Calculated properties

a-In0.18Ge0.33Te0.49; r2SCAN with HSE06's shift (remark: a learned potential made the glass; this method failed a lab check: Tauc gap, between like materials); theoretical band gap energy by the Tauc method 0.518 eV
a-Si0.72Al0.17Sc0.11O1.86; r2SCAN (remark: a learned potential made the glass); ΔE_form -3.004 eV atom⁻¹
amorphous Co0.56Y0.09Si0.09B0.26 alloy; r2SCAN (remark: a learned potential made the glass); density 6.983 g cm⁻³; average coordination number 11.2; average bond length 2.457 angstrom; per-atom formation energy -0.158 eV atom⁻¹
a-Sn0.55In0.29Al0.16O1.775; r2SCAN (remark: a learned potential made the glass); low-frequency dielectric constant 13.8
amorphous Ba31Hf28Si21Nb20 oxide; r2SCAN (remark: a learned potential made the glass); low-frequency dielectric constant 13.4
a-Ge0.39Sb0.12Se0.27S0.22; r2SCAN with HSE06's shift (remark: a learned potential made the glass; this method failed a lab check: Tauc gap, between like materials); theoretical band gap energy by the Tauc method 0.772 eV
a-Hf0.59Zr0.41O2; r2SCAN+rVV10 (remark: a learned potential made the glass); density 7.826 g cm⁻³; tensile modulus 149 GPa; average number of nearest neighbors per cation 6.49; average bond length 2.118 angstrom; per-atom formation energy -3.70 eV atom⁻¹
amorphous Si61Mg39 oxide; r2SCAN (remark: a learned potential made the glass); theoretical band gap including tail states 4.48 eV
amorphous Ge29As22Se27S22; r2SCAN+rVV10 (remark: a learned potential made the glass); density 4.009 g cm⁻³; tensile modulus 22.2 GPa; average coordination number 2.79; average bond length 2.376 angstrom; per-atom formation energy -0.128 eV atom⁻¹
amorphous HfAlYScO<sub>x</sub> (Hf:Al:Y:Sc = 40:26:22:12); r2SCAN+rVV10 (remark: a learned potential made the glass); density 6.559 g cm⁻³; tensile modulus 135 GPa; average number of nearest neighbors per cation 5.92; average bond length 2.099 angstrom; per-atom formation energy -3.65 eV atom⁻¹
a-Ag–Se (20 at.% Ag and 80 at.% Se); r2SCAN+rVV10 (remark: a learned potential made the glass); density 5.375 g cm⁻³; tensile modulus 22.4 GPa; average coordination number 3.15; average bond length 2.569 angstrom; per-atom formation energy 0.0619 eV atom⁻¹
a-In0.73Zn0.27O1.36; r2SCAN with HSE06's shift (remark: a learned potential made the glass); RI at 633 nm 2.158